Simulation summary

When RbAlS2 (space group #40) is calculated with TASK, the onset energy of strong light absorption (abs. coeff. 10/μm) is 6.617 eV, the R at 589 nm is 6.775 %, the optical constant n at 589 nm is 1.704, the imaginary part of the refractive index at 589 nm is 0.000, the optical constant n at 193 nm is 2.229 and the imaginary part of the refractive index at 193 nm is 0.123.

We ran mBJ on trigonal Se (shear strain of +1.5% between the [11-20] and [0001] directions) (remark: doubtful: the result may owe much to the strain of another method's geometry) and found that its onset energy of strong light absorption (abs. coeff. 10/μm) is 2.296 eV.

We ran DD-r²SCANH on Fr3NaBrCl3 (space group Amm2) and found that its onset energy of strong light absorption (abs. coeff. 10/μm) is 7.757 eV, its R at 589 nm is 4.617 %, its optical constant n at 589 nm is 1.547, its imaginary part of the refractive index at 589 nm is 0.000, its optical constant n at 193 nm is 1.720 and its imaginary part of the refractive index at 193 nm is 0.000.

We ran N12-SX on KBaHgSb (space group #131) and found that its onset energy of strong light absorption (abs. coeff. 10/μm) is 1.375 eV, its R at 589 nm is 47.16 %, its optical constant n at 589 nm is 3.714, its optical constant n at 193 nm is 1.329 and its imaginary part of the refractive index at 193 nm is 1.340.

When wadsleyite (Mg2SiO4) (space group Imma) (at 20 GPa) is calculated with EV93, the onset energy of strong light absorption (abs. coeff. 10/μm) is 7.663 eV, the R at 589 nm is 6.500 %, the optical constant n at 589 nm is 1.684, the imaginary part of the refractive index at 589 nm is 0.000, the optical constant n at 193 nm is 1.895 and the imaginary part of the refractive index at 193 nm is 0.032. When Mg2SiO4 (beta, Imma) at ambient pressure is measured, the refractive index is 1.702 (mean index of birefringent phase).

When Sn3P4 (space group #215) (-0.8% (111) biaxial strain) is calculated with HSE06, the onset energy of strong light absorption (abs. coeff. 10/μm) is 2.284 eV, the R at 589 nm is 35.29 %, the optical constant n at 589 nm is 3.896, the imaginary part of the refractive index at 589 nm is 0.337, the optical constant n at 193 nm is 1.575 and the imaginary part of the refractive index at 193 nm is 2.752.

When LiTcO4 (space group Cmcm) (on the lattice of LiMnO4) is calculated with HSE06, the onset energy of strong light absorption (abs. coeff. 10/μm) is 4.895 eV, the R at 589 nm is 11.90 %, the optical constant n at 589 nm is 2.054, the imaginary part of the refractive index at 589 nm is 0.000, the optical constant n at 193 nm is 1.492 and the imaginary part of the refractive index at 193 nm is 1.362.

When PoBiBr (space group #156) (uniaxial strain ∥ [11-20]: +3%) is calculated with r²SCAN+D3(BJ), the onset energy of strong light absorption (abs. coeff. 10/μm) is 1.853 eV, the R at 589 nm is 41.84 %, the optical constant n at 589 nm is 4.506, the imaginary part of the refractive index at 589 nm is 0.821, the optical constant n at 193 nm is 0.657 and the imaginary part of the refractive index at 193 nm is 1.207.

When Rb2Al2Se3S (space group Pm) is calculated with r²SCAN, the onset energy of strong light absorption (abs. coeff. 10/μm) is 4.421 eV, the R at 589 nm is 11.12 %, the optical constant n at 589 nm is 2.001, the imaginary part of the refractive index at 589 nm is 0.000, the optical constant n at 193 nm is 2.507 and the imaginary part of the refractive index at 193 nm is 1.364.

When W2AlInO8 (space group #8) is calculated with LAK, the onset energy of strong light absorption (abs. coeff. 10/μm) is 3.103 eV, the R at 589 nm is 18.93 %, the optical constant n at 589 nm is 2.537, the imaginary part of the refractive index at 589 nm is 0.091, the optical constant n at 193 nm is 1.733 and the imaginary part of the refractive index at 193 nm is 0.816.

We ran PBEsol0 on RbLiGeF6 (space group #149) (+1% (11-20) biaxial strain) and found that its onset energy of strong light absorption (abs. coeff. 10/μm) is 10.04 eV, its R at 589 nm is 2.072 %, its optical constant n at 589 nm is 1.336, its imaginary part of the refractive index at 589 nm is 0.000, its optical constant n at 193 nm is 1.382 and its imaginary part of the refractive index at 193 nm is 0.000.

When HfZrGe2O8 (space group P-42m) is calculated with TASK, the onset energy of strong light absorption (abs. coeff. 10/μm) is 5.025 eV, the R at 589 nm is 12.89 %, the optical constant n at 589 nm is 2.121, the imaginary part of the refractive index at 589 nm is 0.000, the optical constant n at 193 nm is 2.573 and the imaginary part of the refractive index at 193 nm is 0.512.

When YO2 (space group #12) is calculated with HSE12s, the onset energy of strong light absorption (abs. coeff. 10/μm) is 6.729 eV, the R at 589 nm is 9.201 %, the optical constant n at 589 nm is 1.871, the imaginary part of the refractive index at 589 nm is 0.000, the optical constant n at 193 nm is 2.254 and the imaginary part of the refractive index at 193 nm is 0.003.

When 8H-SiC (space group P63mc) (+3.6% shear strain between [11-20] and [1-100]) is calculated with HSE06, the onset energy of strong light absorption (abs. coeff. 10/μm) is 5.692 eV, the R at 589 nm is 18.47 %, the optical constant n at 589 nm is 2.507, the imaginary part of the refractive index at 589 nm is 0.000, the optical constant n at 193 nm is 3.584 and the imaginary part of the refractive index at 193 nm is 0.493. When unstrained SiC (α, P63mc) is measured, the refractive index is 2.68.

When ordered Sn1.5Si1.5N4 (space group #6) is calculated with PBEsol, the onset energy of strong light absorption (abs. coeff. 10/μm) is 3.094 eV, the R at 589 nm is 19.25 %, the optical constant n at 589 nm is 2.561, the imaginary part of the refractive index at 589 nm is 0.075, the optical constant n at 193 nm is 2.561 and the imaginary part of the refractive index at 193 nm is 0.957.

When N (space group Immm) (at 1.5 GPa) is calculated with r²SCAN+D3(BJ), the onset energy of strong light absorption (abs. coeff. 10/μm) is 8.257 eV, the R at 589 nm is 3.977 %, the optical constant n at 589 nm is 1.498, the imaginary part of the refractive index at 589 nm is 0.000, the optical constant n at 193 nm is 1.680 and the imaginary part of the refractive index at 193 nm is 0.000. Experimentally, N2 (solid) at ambient pressure has a refractive index of 1.22 (4 K).

When Ca3MgO12 (space group C2) is calculated with PBEsol, the onset energy of strong light absorption (abs. coeff. 10/μm) is 3.473 eV, the R at 589 nm is 10.73 %, the optical constant n at 589 nm is 1.974, the imaginary part of the refractive index at 589 nm is 0.000, the optical constant n at 193 nm is 2.163 and the imaginary part of the refractive index at 193 nm is 0.453.

When K2TiBr4I2 (space group #12) (at p = 6 GPa) is calculated with PBEsol, the onset energy of strong light absorption (abs. coeff. 10/μm) is 1.181 eV, the R at 589 nm is 24.87 %, the optical constant n at 589 nm is 2.027, the imaginary part of the refractive index at 589 nm is 1.276, the optical constant n at 193 nm is 2.401 and the imaginary part of the refractive index at 193 nm is 0.682.

When InAlB2N4 (space group #156) is calculated with r²SCAN, the onset energy of strong light absorption (abs. coeff. 10/μm) is 3.631 eV, the R at 589 nm is 17.01 %, the optical constant n at 589 nm is 2.400, the imaginary part of the refractive index at 589 nm is 0.094, the optical constant n at 193 nm is 2.503 and the imaginary part of the refractive index at 193 nm is 0.693.

We ran r²SCAN+D3(BJ) on HfOI2 (space group R3m) (at 1 GPa) and found that its onset energy of strong light absorption (abs. coeff. 10/μm) is 2.967 eV, its R at 589 nm is 24.18 %, its optical constant n at 589 nm is 2.929, its imaginary part of the refractive index at 589 nm is 0.124, its optical constant n at 193 nm is 2.101 and its imaginary part of the refractive index at 193 nm is 1.343.

We ran TASK on Rb2Ag2ZrSe4 (space group #21) (at p = 4 GPa) and found that its onset energy of strong light absorption (abs. coeff. 10/μm) is 3.286 eV, its R at 589 nm is 16.81 %, its optical constant n at 589 nm is 2.390, its imaginary part of the refractive index at 589 nm is 0.000, its optical constant n at 193 nm is 1.783 and its imaginary part of the refractive index at 193 nm is 0.670.

We ran DD-PBE0 on Na2AlH5 (space group #123) (+2.4% (110) biaxial strain) and found that its onset energy of strong light absorption (abs. coeff. 10/μm) is 7.162 eV, its R at 589 nm is 5.564 %, its optical constant n at 589 nm is 1.617, its imaginary part of the refractive index at 589 nm is 0.000, its optical constant n at 193 nm is 2.013 and its imaginary part of the refractive index at 193 nm is 0.024.

When Rb2AgBiF6 (space group #225) is calculated with HSE06, the onset energy of strong light absorption (abs. coeff. 10/μm) is 4.897 eV, the R at 589 nm is 4.684 %, the optical constant n at 589 nm is 1.552, the imaginary part of the refractive index at 589 nm is 0.000, the optical constant n at 193 nm is 1.559 and the imaginary part of the refractive index at 193 nm is 0.668.

We ran HSE06 on Cs2NaRhF6 (space group Fm-3m) and found that its onset energy of strong light absorption (abs. coeff. 10/μm) is 7.435 eV, its R at 589 nm is 4.741 %, its optical constant n at 589 nm is 1.557, its imaginary part of the refractive index at 589 nm is 0.000, its optical constant n at 193 nm is 1.759 and its imaginary part of the refractive index at 193 nm is 0.000.